r2SCAN run on Cr2Ni6Ir (Fmmm) finished: magnetic moment = 0.00 μB/atom
r2SCAN+U run on CoP3O9 (Pccn) finished: magnetic moment = 0.00 μB/atom
r2SCAN run on Rh13Fe3 (Amm2) finished: magnetic moment = 0.00 μB/atom
r2SCAN+U run on NiSb2O6 (P42/mnm) finished: magnetic moment = 0.00 μB/atom